[DD-RSH-CAM] ordered Ga₀.₁₂₅Al₀.₈₇₅N (space group Cm), Ag interstitial defect, an ordered alloy: nearest-neighbour Ag–N distance, charge state +2 = 2.06 Å, nearest-neighbour Ag–N distance, charge state +1 = 2.05 Å, nearest-neighbour Ag–N distance, charge state -1 = 2.00 Å
[r2SCAN] zinc-blende BN, Ag interstitial defect (remark: this charge state isn't settled): nearest-neighbour Ag–N distance, charge state +3 = 1.87 Å